{"compound": "Ca5LaPt6", "space_group": "Cmmm", "method": "DFT-r2SCAN", "EFG asymmetry parameter η at the La site": 0.14}
{"compound": "FePt₄", "space_group": "R3̄m", "method": "r2SCAN+SOC", "magnetocrystalline anisotropy energy per unit volume [MJ/m³]": -2.20, "magnetic anisotropy ΔE [meV per magnetic atom]": -1.0}
{"compound": "Sc8Ni2Au", "space_group": "C2/m", "method": "DFT-r2SCAN", "principal component of the electric field gradient at the gold site [×10²¹ V/m²]": -22.6, "EFG asymmetry parameter η at the Au site": 0.59}
{"compound": "rhombohedral LaAlO3", "space_group": "R-3c", "system": "interstitial H", "method": "DFT-HSE06", "ε(1+/1−) − Ev [eV]": 4.30, "Ec − ε(1+/1−) [eV]": 1.16}
{"compound": "TiTaFe₂Ir₂Al₂", "space_group": "P4̄m2", "method": "DFT-r2SCAN", "principal component of the electric field gradient at the iridium site [×10²¹ V/m²]": 1.63, "EFG asymmetry parameter η at the Ir site": 0.82}
{"compound": "Sr₃Ge₂B₆O₁₆", "space_group": "P1̄", "system": "Sb-on-Ge substitution, growth conditions giving the lowest defect formation energy", "method": "r2SCAN with HSE06 band edges", "formation energy (EF = Eg/2) [eV]": 2.09}
{"compound": "LaAuN", "space_group": "P4/nmm", "system": "197Au Mössbauer spectrum", "method": "DFT-r2SCAN", "quadrupolar splitting for Au [mm/s]": -2.79, "principal component of the electric field gradient at the gold site [×10²¹ V/m²]": -26.3, "EFG asymmetry parameter η at the Au site": 0.00}
{"compound": "MnCo₄Ni₈", "space_group": "C2/m", "method": "r2SCAN+SOC", "orbital magnetic moment of manganese with spins along [301] [μ_B]": 0.015, "orbital magnetic moment of manganese with spins along [1 0 2̄] [μ_B]": 0.012}